DFT results

According to PBEsol, Ca$_{12}$SiGe$_3$O$_4$ (Pmm2) has an avg. distance from Ge to its 12 NNs of 3.312 angstrom.